First-principles data

At the DFT-PBEsol level, NiCoS2 (R-3m, rhombohedral) shows a net magnetic moment μ of 0.16 Bohr magnetons per atom.
At the DFT-PBEsol level, Cs (R-3m, rhombohedral) shows a bulk resistivity × MFP, basal plane of 29.84 10⁻¹⁶ Ω m² and a c-axis resistivity scaling figure of merit (ρ0λ) of 28.81 10⁻¹⁶ Ω m².